First-principles data

crystal	symmetry	case	measured	theory	remark	result
SrZrSb2	R-3m	-	-	PET-MAD-S 1.6 (machine-learned potential)	-	minimum optical phonon frequency ω_min at the Γ point (imaginary modes negative) 99.54 cm-1
ordered Ba0.5Ca0.5ZrO3	Fm-3m	-	-	MACE-MPA-0 (machine-learned potential)	-	minimum optical phonon frequency ω_min at the Γ point (imaginary modes negative) -184.8 cm-1
B4Sb3P	P-43m	-	-	PET-OMAD-S (machine-learned potential)	-	minimum optical phonon frequency ω_min at the Γ point (imaginary modes negative) 121.0 cm-1
ordered Ga0.75Al0.25As	P-4m2	+1% biaxial strain in the (001) plane	-	r2SCAN+D3(BJ)	-	minimum optical phonon frequency ω_min at the Γ point (imaginary modes negative) 72.13 cm-1
MnMgSe2	R3m	-	-	MACE-MPA-0 (machine-learned potential)	not the ground state	minimum optical phonon frequency ω_min at the Γ point (imaginary modes negative) 46.92 cm-1
TaWMo2N4	P3m1	-	-	PET-OMat-S (machine-learned potential)	-	minimum optical phonon frequency ω_min at the Γ point (imaginary modes negative) 58.55 cm-1
1T-NbTe2	P-3m1	-	-	DFT (LDA)	-	minimum optical phonon frequency ω_min at the Γ point (imaginary modes negative) 113.7 cm-1
InBNP	P3m1	-	-	DFT (LDA)	-	minimum optical phonon frequency ω_min at the Γ point (imaginary modes negative) 36.14 cm-1
Al2O3	Pnnm	at 4 GPa	Al2O3 (R-3c) at ambient pressure: electronic permittivity 3.1 (single crystal, 300 K); Al2O3 (phase not stated) at ambient pressure: refractive index 1.76 (mean index)	DFT (PBE)	-	minimum optical phonon frequency ω_min at the Γ point (imaginary modes negative) 50.89 cm-1; direction-averaged optical dielectric constant 2.688; directionally averaged long-wavelength refractive index 1.640
Heusler TiFe2Sn	-	-0.8% biaxial strain in the (001) plane	-	PET-OMat-S (machine-learned potential)	-	minimum optical phonon frequency ω_min at the Γ point (imaginary modes negative) 223.3 cm-1
MgTl2C2	P-3m1	-	-	PET-OMAD-S (machine-learned potential)	-	minimum optical phonon frequency ω_min at the Γ point (imaginary modes negative) 43.92 cm-1
Ti2Pt2SiGe	P-4m2	-2.4% uniaxial strain along [100]	-	PET-OMAD-S (machine-learned potential)	-	minimum optical phonon frequency ω_min at the Γ point (imaginary modes negative) 104.8 cm-1